Calculated properties

crystal  symmetry  system  theory  energy of adsorption of NH3 using the density functional chosen for this attempt [eV]
wurtzite gallium(III) arsenide  P63mc  slab: large  DFT-r2SCAN  -1.02
RbCdHfF7  Cmcm  (010) surface  DFT-r2SCAN  -0.88
(110)-oriented chalcopyrite silver gallium ditelluride surface  -  slab: large  DFT-r2SCAN  -1.09